First-principles data

the gas-phase dissociation i-C3F7⁻ → CF3CCF3 + F⁻, parent molecule: heptafluoroisopropyl radical; ωB97M-V//ωB97X-D3(BJ) (remark: not checked against measurements); dissociation energy (T = 0 K) 4.44 eV
gas-phase dissociation ZrF4(PMe3)⁺ → ZrF4 + PMe3⁺; ωB97M-V//ωB97X-D3(BJ) (remark: not checked against measurements); dissociation energy (T = 0 K) 0.17 eV
reaction W(C6H6)⁺(g) → W⁺(g) + C6H6(g); ωB97M-V//ωB97X-D3(BJ) (remark: not checked against measurements); dissociation energy (T = 0 K) 3.70 eV
gas-phase reaction Ni(CO)3⁻ → Ni(CO)2⁻ + CO; ωB97M-V//ωB97X-D3(BJ) (remark: not checked against measurements; the double hybrid and the other functionals disagree); dissociation energy (T = 0 K) 1.71 eV
the gas-phase dissociation CaH2⁻ → CaH + H⁻; ωB97M-V//ωB97X-D3(BJ) (remark: not checked against measurements); dissociation energy (T = 0 K) 2.36 eV
the gas-phase dissociation TeS⁻ → Te⁻ + S; ωB97M-V//ωB97X-D3(BJ) (remark: not checked against measurements); dissociation energy (T = 0 K) 3.32 eV
gas-phase dissociation GeMe3(dmae)⁺ → GeMe2(dmae)⁺ + CH3, dmae: 2-dimethylaminoethoxo; ωB97M-V//ωB97X-D3(BJ) (remark: not checked against measurements); dissociation energy (T = 0 K) 0.57 eV
gas-phase dissociation GaH2Ph⁻ → GaH2 + Ph⁻; ωB97M-V//ωB97X-D3(BJ) (remark: not checked against measurements); dissociation energy (T = 0 K) 2.94 eV